Calculated properties

Crystal, Symmetry, Case, Theory, Result
rhombohedral Nb2WAl3, R-3m, -, GGA-PBEsol, "ρ0λ within the basal plane 15.60 10⁻¹⁶ Ω m²; bulk resistivity × MFP, c direction 11.69 10⁻¹⁶ Ω m²; Poisson's ratio (Voigt–Reuss–Hill average) 0.275; longitudinal wave velocity of the polycrystalline aggregate 6.239 km s⁻¹; transverse elastic wave velocity in the polycrystal 3.474 km s⁻¹; θD from the mean sound velocity 457.1 K"
tetragonal Hf2TaIr, P4/mmm, -, r²SCAN, "ρ0λ within the basal plane 8.772 10⁻¹⁶ Ω m²; bulk resistivity × MFP, c direction 23.46 10⁻¹⁶ Ω m²"
TaZrC, P3m1, -, r2SCAN+rVV10, "ρ0λ within the basal plane 8.671 10⁻¹⁶ Ω m²; bulk resistivity × MFP, c direction 8.851 10⁻¹⁶ Ω m²"
hexagonal HfTa2, P-6m2, on the lattice of HfZr2, r²SCAN, "ρ0λ within the basal plane 8.809 10⁻¹⁶ Ω m²; bulk resistivity × MFP, c direction 18.41 10⁻¹⁶ Ω m²"